DFT results

Q: What does r2SCAN meta-GGA give for TiFe₃Co₈Al₄ in P4/mmm, #123?
A: The magnetic moment per atom is 1.00 μB per atom.

Q: What does r2SCAN meta-GGA give for Tl2Ni(PO4)(OH) in P21 (remark: the magnetic order is undecided)?
A: The magnetic moment per atom is 0.20 μB per atom.

Task: estimate the r2SCAN meta-GGA result for SrGaGe in P6̄m2, #187.
Answer: magnetic moment per atom 0.00 μB per atom

Q: What does r2SCAN+rVV10 give for SrCu₂GeSe₄ in Ama2, #40?
A: The magnetic moment per atom is 0.00 μB per atom.

Task: estimate the r2SCAN+rVV10 result for Zr₂TiI₆ in P2₁/m, #11.
Answer: magnetic moment per atom 0.00 μB per atom

Q: What does HSEsol give for Li₂HgCl₄ in I4̄, #82?
A: The magnetic moment per atom is 0.00 μB per atom.

Task: estimate the r2SCAN+rVV10 result for La₄Gd₂Pb₂C in I4/mmm, #139.
Answer: magnetic moment per atom 0.00 μB per atom

Q: What does DFT (PBEsol) give for V₇Mn in Im3̄m, #229?
A: The magnetic moment per atom is 0.00 μB per atom.